Simulation summary

Task: estimate the a collision-limit estimate on r²SCAN-D4//PBE0-D3(BJ) result for the gas-phase reaction W(C6H6)(CO)3 → W(C6H6)(CO)2 + CO (remark: not checked against measurements; a ground state's spin is unsure).
Answer: log10 of the upper-bound first-order rate constant (s⁻¹) in the high-pressure limit at 200 °C -12.4, log10 of the upper-bound first-order rate constant (s⁻¹) in the high-pressure limit at 300 °C -7.1 and log10 of the upper-bound first-order rate constant (s⁻¹) in the high-pressure limit at 400 °C -3.3

Task: estimate the a collision-limit estimate on ωB97M(2)//PBE0-D3(BJ) result for the gas-phase reaction Ir(C5Me5)(CO)2 → Ir(C5Me5)(CO) + CO (remark: not checked against measurements; a ground state's spin is unsure).
Answer: log10 of the upper-bound first-order rate constant (s⁻¹) in the high-pressure limit at 200 °C -12.5, log10 of the upper-bound first-order rate constant (s⁻¹) in the high-pressure limit at 300 °C -7.0 and log10 of the upper-bound first-order rate constant (s⁻¹) in the high-pressure limit at 400 °C -3.1

Q: What does a collision-limit estimate on r²SCAN-D4//PBE0-D3(BJ) give for the gas-phase reaction TeHI → TeH + I (remark: not checked against measurements; spin-orbit coupling is treated only roughly)?
A: The log10 of the upper-bound first-order rate constant (s⁻¹) in the high-pressure limit at 200 °C is -2.2, the log10 of the upper-bound first-order rate constant (s⁻¹) in the high-pressure limit at 300 °C is 0.8 and the log10 of the upper-bound first-order rate constant (s⁻¹) in the high-pressure limit at 400 °C is 2.9.

Q: What does a collision-limit estimate on CCSD(T)//PBE0-D3(BJ) give for the gas-phase reaction Mg(dmae)2 → Mg(dmae) + dmae (dmae: 2-dimethylaminoethoxo) (remark: not checked against measurements)?
A: The log10 of the upper-bound first-order rate constant (s⁻¹) in the high-pressure limit at 200 °C is -34.3, the log10 of the upper-bound first-order rate constant (s⁻¹) in the high-pressure limit at 300 °C is -24.6 and the log10 of the upper-bound first-order rate constant (s⁻¹) in the high-pressure limit at 400 °C is -17.7.

Q: What does a collision-limit estimate on CCSD(T)//PBE0-D3(BJ) give for the gas-phase reaction Ba(OH)2 → Ba(OH) + OH (remark: not checked against measurements)?
A: The log10 of the upper-bound first-order rate constant (s⁻¹) in the high-pressure limit at 200 °C is -31.3, the log10 of the upper-bound first-order rate constant (s⁻¹) in the high-pressure limit at 300 °C is -22.9 and the log10 of the upper-bound first-order rate constant (s⁻¹) in the high-pressure limit at 400 °C is -17.1.

Q: What does a collision-limit estimate on PBE0-D3(BJ) give for the gas-phase reaction NbCl5(NCMe) → NbCl5 + MeCN (NCMe: acetonitrile) (remark: not checked against measurements)?
A: The log10 of the upper-bound first-order rate constant (s⁻¹) in the high-pressure limit at 200 °C is 9.2, the log10 of the upper-bound first-order rate constant (s⁻¹) in the high-pressure limit at 300 °C is 10.5 and the log10 of the upper-bound first-order rate constant (s⁻¹) in the high-pressure limit at 400 °C is 11.5.

Task: estimate the a collision-limit estimate on ωB97M(2)//PBE0-D3(BJ) result for the gas-phase reaction Ge(NMe2)2(OH)2 → Ge(NMe2)2(OH) + OH (remark: not checked against measurements).
Answer: log10 of the upper-bound first-order rate constant (s⁻¹) in the high-pressure limit at 200 °C -29.9, log10 of the upper-bound first-order rate constant (s⁻¹) in the high-pressure limit at 300 °C -21.5 and log10 of the upper-bound first-order rate constant (s⁻¹) in the high-pressure limit at 400 °C -15.5

Task: estimate the a collision-limit estimate on CCSD(T)//PBE0-D3(BJ) result for the gas-phase reaction AsMe2Et → AsMe2 + Et (remark: not checked against measurements).
Answer: log10 of the upper-bound first-order rate constant (s⁻¹) in the high-pressure limit at 200 °C -9.4, log10 of the upper-bound first-order rate constant (s⁻¹) in the high-pressure limit at 300 °C -4.4 and log10 of the upper-bound first-order rate constant (s⁻¹) in the high-pressure limit at 400 °C -0.9

Q: What does a collision-limit estimate on PBE0-D3(BJ) give for the gas-phase reaction SiMe2(OH)2 → SiMe2(OH) + OH (remark: not checked against measurements)?
A: The log10 of the upper-bound first-order rate constant (s⁻¹) in the high-pressure limit at 200 °C is -40.4, the log10 of the upper-bound first-order rate constant (s⁻¹) in the high-pressure limit at 300 °C is -30.1 and the log10 of the upper-bound first-order rate constant (s⁻¹) in the high-pressure limit at 400 °C is -22.9.

Task: estimate the a collision-limit estimate on r²SCAN-D4//PBE0-D3(BJ) result for the gas-phase reaction AuCl(vtms) → AuCl + SiMe3(vinyl) (vtms: vinyltrimethylsilane) (remark: not checked against measurements).
Answer: log10 of the upper-bound first-order rate constant (s⁻¹) in the high-pressure limit at 200 °C -7.4, log10 of the upper-bound first-order rate constant (s⁻¹) in the high-pressure limit at 300 °C -2.9 and log10 of the upper-bound first-order rate constant (s⁻¹) in the high-pressure limit at 400 °C 0.3

Task: estimate the a collision-limit estimate on ωB97M-V//PBE0-D3(BJ) result for the gas-phase reaction Ni(CO)3(OH2) → Ni(CO)3 + H2O (remark: not checked against measurements; at the collision or kT/h limit).
Answer: log10 of the upper-bound first-order rate constant (s⁻¹) in the high-pressure limit at 200 °C 13.0, log10 of the upper-bound first-order rate constant (s⁻¹) in the high-pressure limit at 300 °C 13.1 and log10 of the upper-bound first-order rate constant (s⁻¹) in the high-pressure limit at 400 °C 13.1

Task: estimate the a collision-limit estimate on ωB97M-V//PBE0-D3(BJ) result for the gas-phase reaction [YI3]2 → 2 YI3 (remark: not checked against measurements).
Answer: log10 of the upper-bound first-order rate constant (s⁻¹) in the high-pressure limit at 200 °C -3.4, log10 of the upper-bound first-order rate constant (s⁻¹) in the high-pressure limit at 300 °C 0.5 and log10 of the upper-bound first-order rate constant (s⁻¹) in the high-pressure limit at 400 °C 3.3

Task: estimate the a collision-limit estimate on PBE0-D3(BJ) result for the gas-phase reaction AlH3(AsH3) → AlH3 + AsH3 (remark: not checked against measurements).
Answer: log10 of the upper-bound first-order rate constant (s⁻¹) in the high-pressure limit at 200 °C 10.2, log10 of the upper-bound first-order rate constant (s⁻¹) in the high-pressure limit at 300 °C 11.2 and log10 of the upper-bound first-order rate constant (s⁻¹) in the high-pressure limit at 400 °C 11.9

Q: What does a collision-limit estimate on ωB97M(2)//PBE0-D3(BJ) give for the gas-phase reaction AsH2(NiPr2) → AsH2 + NiPr2 (remark: not checked against measurements)?
A: The log10 of the upper-bound first-order rate constant (s⁻¹) in the high-pressure limit at 200 °C is -5.3, the log10 of the upper-bound first-order rate constant (s⁻¹) in the high-pressure limit at 300 °C is -1.1 and the log10 of the upper-bound first-order rate constant (s⁻¹) in the high-pressure limit at 400 °C is 1.8.

Task: estimate the a collision-limit estimate on r²SCAN-D4//PBE0-D3(BJ) result for the gas-phase reaction HfCl3(NHMe) → HfCl3 + NHMe (remark: not checked against measurements).
Answer: log10 of the upper-bound first-order rate constant (s⁻¹) in the high-pressure limit at 200 °C -25.8, log10 of the upper-bound first-order rate constant (s⁻¹) in the high-pressure limit at 300 °C -18.1 and log10 of the upper-bound first-order rate constant (s⁻¹) in the high-pressure limit at 400 °C -12.7

Q: What does a collision-limit estimate on CCSD(T)//PBE0-D3(BJ) give for the gas-phase reaction SnMe3(OH) → SnMe3 + OH (remark: not checked against measurements)?
A: The log10 of the upper-bound first-order rate constant (s⁻¹) in the high-pressure limit at 200 °C is -27.1, the log10 of the upper-bound first-order rate constant (s⁻¹) in the high-pressure limit at 300 °C is -19.3 and the log10 of the upper-bound first-order rate constant (s⁻¹) in the high-pressure limit at 400 °C is -13.9.

Q: What does a collision-limit estimate on CCSD(T)//PBE0-D3(BJ) give for the gas-phase reaction [Bi(OMe)3]2 → 2 Bi(OMe)3 (remark: not checked against measurements)?
A: The log10 of the upper-bound first-order rate constant (s⁻¹) in the high-pressure limit at 200 °C is 9.9, the log10 of the upper-bound first-order rate constant (s⁻¹) in the high-pressure limit at 300 °C is 11.6 and the log10 of the upper-bound first-order rate constant (s⁻¹) in the high-pressure limit at 400 °C is 12.8.

Task: estimate the a collision-limit estimate on PBE0-D3(BJ) result for the gas-phase reaction Si(OH)2 → Si(OH) + OH (remark: not checked against measurements).
Answer: log10 of the upper-bound first-order rate constant (s⁻¹) in the high-pressure limit at 200 °C -38.0, log10 of the upper-bound first-order rate constant (s⁻¹) in the high-pressure limit at 300 °C -28.3 and log10 of the upper-bound first-order rate constant (s⁻¹) in the high-pressure limit at 400 °C -21.4

Task: estimate the a collision-limit estimate on r²SCAN-D4//PBE0-D3(BJ) result for the gas-phase reaction SnF(OH)3 → Sn(OH)3 + F (remark: not checked against measurements).
Answer: log10 of the upper-bound first-order rate constant (s⁻¹) in the high-pressure limit at 200 °C -33.9, log10 of the upper-bound first-order rate constant (s⁻¹) in the high-pressure limit at 300 °C -25.1 and log10 of the upper-bound first-order rate constant (s⁻¹) in the high-pressure limit at 400 °C -18.9

Q: What does a collision-limit estimate on ωB97M-V//PBE0-D3(BJ) give for the gas-phase reaction AsMe2(SMe) → AsMe2 + SMe (remark: not checked against measurements)?
A: The log10 of the upper-bound first-order rate constant (s⁻¹) in the high-pressure limit at 200 °C is -9.6, the log10 of the upper-bound first-order rate constant (s⁻¹) in the high-pressure limit at 300 °C is -4.8 and the log10 of the upper-bound first-order rate constant (s⁻¹) in the high-pressure limit at 400 °C is -1.4.

Task: estimate the a collision-limit estimate on PBE0-D3(BJ) result for the gas-phase reaction GeH3(NMe2) → GeH3 + NMe2 (remark: not checked against measurements).
Answer: log10 of the upper-bound first-order rate constant (s⁻¹) in the high-pressure limit at 200 °C -12.3, log10 of the upper-bound first-order rate constant (s⁻¹) in the high-pressure limit at 300 °C -7.0 and log10 of the upper-bound first-order rate constant (s⁻¹) in the high-pressure limit at 400 °C -3.2

Task: estimate the a collision-limit estimate on ωB97M(2)//PBE0-D3(BJ) result for the gas-phase reaction Ga(SiH3)3 → Ga(SiH3)2 + SiH3 (remark: not checked against measurements).
Answer: log10 of the upper-bound first-order rate constant (s⁻¹) in the high-pressure limit at 200 °C -13.1, log10 of the upper-bound first-order rate constant (s⁻¹) in the high-pressure limit at 300 °C -7.7 and log10 of the upper-bound first-order rate constant (s⁻¹) in the high-pressure limit at 400 °C -3.9

Task: estimate the a collision-limit estimate on ωB97M(2)//PBE0-D3(BJ) result for the gas-phase reaction ZrCp2Cl2 → ZrCp2Cl + Cl (remark: not checked against measurements).
Answer: log10 of the upper-bound first-order rate constant (s⁻¹) in the high-pressure limit at 200 °C -29.9, log10 of the upper-bound first-order rate constant (s⁻¹) in the high-pressure limit at 300 °C -21.7 and log10 of the upper-bound first-order rate constant (s⁻¹) in the high-pressure limit at 400 °C -15.9

Task: estimate the a collision-limit estimate on ωB97M(2)//PBE0-D3(BJ) result for the gas-phase reaction RuI → Ru + I (remark: not checked against measurements; spin-orbit coupling is treated only roughly).
Answer: log10 of the upper-bound first-order rate constant (s⁻¹) in the high-pressure limit at 200 °C -13.6, log10 of the upper-bound first-order rate constant (s⁻¹) in the high-pressure limit at 300 °C -8.7 and log10 of the upper-bound first-order rate constant (s⁻¹) in the high-pressure limit at 400 °C -5.2